Computed values

When the (10-10) surface of wurtzite AlP [P63mc] (16.7 Å film) is calculated with PBE+D3, the electron affinity is 3.84 eV.
We ran GGA-PBEsol on the ordered Zr0.5Ti0.5S2 (0 1 0) surface [P21/m] (slab thickness = 5.5 Å) and found that its electron affinity is 5.64 eV.
When the LiAg2Br3 (1 0 0) surface [Cmmm] (slab thickness = 8.4 Å) is calculated with GGA-PBEsol, the electron affinity is 4.18 eV.
When a nanosheet of alpha-tin monoxide [P4/nmm] (N = 2 layers) is calculated with LDA, the electron affinity is 3.71 eV. Experimentally, SnO (P4/nmm) has an electron affinity of 3.8 eV (printed film about 4 nm thick, UPS).
When the MgCd2O3 (11-20) surface [P3m1] (slab thickness = 5.1 Å) is calculated with GGA-PBEsol, the electron affinity is 4.34 eV.
We ran GGA-PBEsol on the (0 1 0) surface plane of sinoite (disilicon dinitride oxide) (slab thickness = 8.3 Å) and found that its electron affinity is 3.13 eV.
When the wolframite-type scandium tantalate (0 1 0) surface [P2/c] (slab thickness = 11.3 Å) is calculated with r2SCAN+D3(BJ), the electron affinity is 2.78 eV.
When the B3 zinc oxide (1 1 0) surface (slab thickness = 8.2 Å) is calculated with GGA-PBE, the electron affinity is 4.74 eV. Experimentally, ZnO (P63mc) has an electron affinity of 4.5 eV.
When the (010) surface of Ta2O5 [Pmmn] (13.0 Å film) is calculated with vdW-DF, the electron affinity is 4.50 eV. As measured, Ta2O5 (phase not stated) has an electron affinity of 3.3 eV.
When a sheet of SnPS3 [R-3] (1 layer) is calculated with r2SCAN+rVV10, the electron affinity is 4.04 eV.
We ran GGA-PBEsol on the polar orthorhombic zirconium dioxide (1 0 0) surface (slab thickness = 5.3 Å) (remark: doubtful: the cells may differ in a second way, such as a distortion that only some of them made, so their differences needn't come from the stated change) and found that its electron affinity is 3.60 eV. Measurements on ZrO2 (phase not stated) find an electron affinity of 2.4 eV.
We ran rev-vdW-DF2 on the ordered Hf0.5Zr0.5O2 (0 1 0) surface [Pc] (slab thickness = 10.5 Å) and found that its electron affinity is 3.40 eV.
When a nanosheet of ordered W0.5Mo0.5S2 [Cm] (1 monolayer) is calculated with r2SCAN+D3(BJ), the electron affinity is 4.17 eV.
When a nanosheet of MoSTe [R3m] (1 monolayer) is calculated with rSCAN (remark: doubtful), the electron affinity is 5.04 eV.
We ran LDA on the rock salt magnesium oxide (1 1 0) surface (slab thickness = 6.0 Å) and found that its electron affinity is 3.17 eV. In experiments on MgO (Fm-3m), the electron affinity is 1 eV.
When the ordered Sc0.5Ga0.5N (0 1 0) surface [Pmc21] (slab thickness = 11.8 Å) is calculated with GGA-PBEsol, the electron affinity is 2.16 eV.